{"formula": "amorphous InGaZnO4 (cooled at 3 K/ps)", "case": "Ga atom (bonded to 4 O; 3.47 Å from the defect) at interstitial H (charge +1; as a hydroxyl; nearest metals Zn at 2.5 Å, Zn at 2.6 Å, In at 2.7 Å, Zn at 2.9 Å and Zn at 3.0 Å)", "xc": "LAK on r2SCAN geometries", "remark": "such values missed their lab check; a learned potential made the glass; the sign means little, as η is near 1", "⁷¹Ga C_Q [MHz]": 16.3}
{"formula": "Ga₂O₃ in the amorphous state", "case": "Ga atom (neighbours O at 1.83, 1.88 and 1.88 Å; H at 1.52 Å; nearest metal Ga at 3.03 Å; 1.52 Å from the defect) at interstitial H (charge -1; as H on metal; nearest metals Ga at 1.5 Å, Ga at 2.9 Å, Ga at 2.9 Å, Ga at 3.0 Å and Ga at 3.0 Å)", "xc": "DFT (r2SCAN)", "remark": "such values missed their lab check; a learned potential made the glass; usually not the lowest form at this charge; includes a lasting rearrangement of the glass", "⁷¹Ga C_Q [MHz]": -28.9, "η (EFG)": 0.08}